Simulation summary

| Formula | System | Functional | Smallest-magnitude principal value of the ¹⁴N hyperfine tensor [MHz] | Intermediate-magnitude principal value of the ¹⁴N hyperfine tensor [MHz] | Principal ¹⁴N hyperfine coupling constant of largest magnitude [MHz] | Core-polarization contribution to the ¹⁴N isotropic hyperfine coupling constant [MHz] |
|---|---|---|---|---|---|---|
| 2H-AlN | V_{N}-Si_{Al} associate, charge +1, spin 1/2, about Cs symmetry, nucleus: N with 1 Si at 1.79 Å and 3 Al at 1.92 to 1.95 Å, 1.79 Å from the atom with the most spin, mean of 2 alike | hybrid DFT (HSE06) | 11.7 | 11.9 | 18.1 | -1.74 |